Simulation summary

| crystal | space group | system | theory | result |
|---|---|---|---|---|
| hexagonal MgMn6P4 | P-6m2, #187 | Mg_P[0] center (6-fold site), 33-atom supercell | DFT-PBEsol | electronic density of states near the Fermi level (within about 0.4 eV) 0.824 states/eV per atom; spin polarisation in the vicinity of the Fermi level -15.61 %; net magnetic moment of the simulation cell (spin only) 24.98 Bohr magnetons; largest atomic spin magnetic moment 1.843 Bohr magnetons |
| tetragonal Nb3B2 | P4/mbm, #127 | Mn_Nb center (12-fold site), doped with 2.78% manganese | DFT-PBEsol | electronic density of states near the Fermi level (within about 0.4 eV) 0.327 states/eV per atom |